Simulation summary

## Ru-Co-Ni compound Ru2CoNi3 (P3m1, #156)
PET-OMat-S (machine-learned potential) results
E_f: 0.11 eV per atom

## Al5Ga3N4P4 (P1)
PET-MAD-S 1.6 (machine-learned potential) results
E_f: -0.70 eV per atom

## InGa5Te4S2 (Cm, #8)
PET-OMAD-S+D3(BJ) (machine-learned potential) results
E_f: -0.36 eV per atom

## Hf3Zr2S4Se6 (Cm, #8)
r2SCAN+D3(BJ) results
E_f: -1.69 eV per atom

## In2Ga3P4As (Cm, #8)
PBEsol results
E_f: -0.29 eV per atom

## Ag3Br3Cl2 (Cm)
HSE06 results
remark: doubtful: it includes the strain energy of another functional's geometry
E_f: -0.37 eV per atom

## NbW3C4 (Fmm2)
LDA results
remark: doubtful: it includes the strain energy of another functional's geometry
E_f: -0.24 eV per atom

## Ta-Mo compound TaMo10 (C2/m, #12)
r2SCAN results
E_f: -0.05 eV per atom

## BaRhSbO6 (P312)
vdW-DF-cx results
remark: doubtful: it includes the strain energy of another functional's geometry
E_f: -1.65 eV per atom

## strontium tin selenide (SrSn2Se3) (Pmc21, #26)
MS1 results
remark: doubtful: it includes the strain energy of another functional's geometry
E_f: -0.88 eV per atom

## Zr3Ti2N5 (I4/mmm)
LDA results
remark: doubtful: it includes the strain energy of another functional's geometry
E_f: -2.17 eV per atom

## copper cadmium indium selenide (Cu2CdIn2Se5) (Cm, #8)
SevenNet-l3i5 (machine-learned potential) results
E_f: -0.47 eV per atom